According to DD-RSH-CAM, the point defect Ag_Zr in tetragonal ZrO2 has a displacement of the Ag atom from the lattice site (charge +1) of 0.29 Å.